At the r2SCAN+rVV10 with HSE06 band edges level, ThOTe (001) [P4/nmm] grown on MgAl2O4 (100) [Fd-3m] shows a VBO (film − the substrate) of 4.10 eV and a CBO (film − the substrate) of -2.63 eV. According to r2SCAN+rVV10, YP (100) [Fm-3m] deposited on Bi (0001) [R-3m] has a work of separation of 0.53 J m-2, a shortest interatomic distance across the interface of 3.29 Å and a Φ(film) − Φ(substrate) of -0.12 eV. At the r2SCAN+rVV10 with HSE06 band edges level, ZrSiSe (001) [P4/nmm]/CdS (100) [F-43m] (remark: this method failed a lab check: a barrier's change between two metals on one substrate) shows an n-type Schottky barrier of 1.32 eV and a p-type Schottky barrier of 0.79 eV. At the r2SCAN+rVV10 with HSE06 band edges level, BaAu2O4 (101) [I41/a] grown on Y2Si2O7 (110) [C2/m] shows a VBO (film − the substrate) of 0.19 eV and a CBO (film − the substrate) of -3.43 eV. According to r2SCAN with HSE06 band edges, Ti3Ir on c-BN(001) (remark: this method failed its lab check) has an n-type Schottky barrier of 3.34 eV and a p-type Schottky barrier of 2.44 eV. According to r2SCAN+rVV10, ScPd3 (100) [Pm-3m] deposited on MgSe (100) [Fm-3m] (remark: this method failed a lab check: work of separation) has a work of separation of 1.51 J m-2. At the r2SCAN+rVV10 level, P4/mbm Nb3Si2(100) on P-4m2 Si3Ge(110) [diamond structure (100)] (remark: this method failed a lab check: work of separation) shows a work of separation of 3.11 J m-2. According to r2SCAN with HSE06 band edges, a CoSi2/Cd2SeTe (001) Schottky junction (remark: this method failed a lab check: a barrier's change between two contacts on one III–V crystal; this method failed a lab check: a barrier's change between two nitrides or other such compounds on Si or Ge) has an n-type Schottky barrier of 0.54 eV and a p-type Schottky barrier of 0.55 eV.